Compound, Space group, Method, Result
hexagonal N1 Sn1 Ti2(10-11) surface, "P63/mmc, hexagonal", DFT-r2SCAN, γ_surf 1.4 J/m^2
rhombohedral Ag1 Ga1 O4 Si1, "R3c, rhombohedral", DFT-r2SCAN, bulk modulus K 53 GPa